Computed values

[r2SCAN] In2STe2 (space group No. 44): volume = 34 Å³ per atom